Formula & Symmetry & System & Functional & Result & observed \\
\hline
orthorhombic Ag$_{47}$InS$_{24}$ & Amm2, No. 38 & - & a learned potential, harmonic, on a structure that the potential relaxed and DFT didn't & minimum optical mode frequency at Γ from a machine-learning force field (MLFF, imaginary modes negative) -12 cm⁻¹; ω$_{max}$(Γ) (MLIP, no LO-TO splitting) 328 cm⁻¹; lowest vibrational wavenumber among modes that double the unit cell (machine-learned force field, negative when imaginary) -17 cm⁻¹; frequency of the most unstable phonon mode with a machine-learned interatomic potential (negative, or 0 if all modes are stable) -17 cm⁻¹; highest phonon frequency from a machine-learned interatomic potential 329 cm⁻¹ & - \\
triclinic Sr$_{15}$Co$_{2}$Sc$_{2}$Ti$_{6}$O$_{35}$ & P$\bar{1}$, No. 2 & - & HSE06 & calculated band gap 1.73 eV & - \\
triclinic In$_{15}$GeIrSi$_{7}$O$_{40}$ & P1, No. 1 & - & r²SCANh & calculated band gap 1.87 eV & - \\
V2MoC3 & C2/m & - & r²SCAN & theoretical density 6.88 g/cm^3; energy above the convex hull of competing phases 145 meV atom⁻¹; cohesive energy (E$_{coh}$) 6.61 eV atom⁻¹; DOS(E$_{F}$) 0.56 per eV per atom & - \\
Bi2O3 & P-421c & - & HSE06 & calculated minimum direct band gap 2.86 eV; calculated band gap in the presence of spin-orbit coupling 2.64 eV; theoretical density 8.73 g/cm^3; energy above the convex hull of competing phases 12 meV atom⁻¹ & band gap = 2.58 eV (β, tetragonal), band gap = 2.58 eV (β, indirect), density = 9.17 g/cm³ (β, metastable phase) \\
monoclinic Ni$_{30}$OsSi$_{9}$ & C2/m, No. 12 & - & r²SCAN & theoretical density 8.66 g/cm^3; cohesive energy (E$_{coh}$) 5.09 eV atom⁻¹ & - \\
La2PN & R-3m & - & HSE06 & ΔH$_{f}$ -1.45 eV atom⁻¹ & - \\
orthorhombic Dy$_{2}$CuGa$_{2}$O$_{7}$ & Pnnm, No. 58 & - & r²SCAN & compression modulus 142 GPa & - \\
monoclinic Si$_{2}$Se$_{3}$S & P2$_{1}$, No. 4 & - & r²SCAN+rVV10 & calculated band gap 2.80 eV & - \\
MgNiIr5CdB2 & P2/m & - & HSE06 & volume 12.9 A^3/atom & - \\
orthorhombic Mg$_{3}$HgO$_{2}$F$_{4}$ & Ibca, No. 73 & - & HSE06 & calculated minimum direct band gap 5.17 eV; theoretical density 5.11 g/cm^3; energy above the convex hull of competing phases 100 meV atom⁻¹ & - \\
MnNb15C16 & Im-3m, no. 229 & - & PBEsol & compression modulus 313 GPa & - \\
triclinic VO[BO$_{2}$F(OH)] & P$\bar{1}$, No. 2 & (001) face & r²SCAN+U+rVV10 & surface energy per unit area 0.18 J/m2 & - \\
orthorhombic LiCrSiO$_{4}$ & Imma, No. 74 & - & r²SCAN+U & theoretical density 4.04 g/cm^3; energy above the convex hull of competing phases 43 meV atom⁻¹ & - \\
orthorhombic CuVS$_{3}$ & Pmn2$_{1}$, No. 31 & neutral point defect Vac$_{\mathrm{Cu}}$, Cu-rich & r²SCAN & defect formation enthalpy ΔH$_{f}$ 1.65 eV & - \\
rhombohedral BaAlC & R$\bar{3}$m, No. 166 & (01$\bar{1}$5) face & r²SCAN+rVV10 & surface energy per unit area 0.57 J/m2 & - \\